Calculated properties

| formula | space group | functional | result | expt. |
|---|---|---|---|---|
| TlTaF₆ | Fm3̄m, #225 | r2SCAN0 | calculated minimum direct band gap 7.56 eV; ρ 3.94 g/cm³; formation energy ΔE_cp relative to the most competing phases 21 meV atom⁻¹ | - |
| BaLaCuSe3 | Cmcm | HSE06 | calculated minimum direct band gap 2.22 eV | - |
| NaLiO | P4̄3m, #215 | HSE06 | calculated minimum direct band gap 4.68 eV | - |
| perovskite CeFeO₃ | - | HSE06 | calculated minimum direct band gap 2.21 eV; ρ 6.76 g/cm³ | density = 6.827 g/cm³ (perovskite, from unit-cell volume) |
| Ag(IO₃)₂ | P2₁/c, #14 | HSE06+D3 | calculated minimum direct band gap 2.34 eV; ρ 4.81 g/cm³ | - |
| Cs₃AuSn₄ | Imm2, #44 | HSE06 | calculated minimum direct band gap 1.22 eV | - |
| KCOF₃ | Pnma, #62 | PBE0 | calculated minimum direct band gap 8.96 eV; ρ 2.34 g/cm³ | - |
| Cd₃Te₂Cl₂ | I2₁3, #199 | HSE06 | calculated minimum direct band gap 2.58 eV | - |